DFT results

At the r2SCAN+rVV10 level, SnSbSe (Pnna) shows a mean atomic volume of 33.6 Å^3/atom.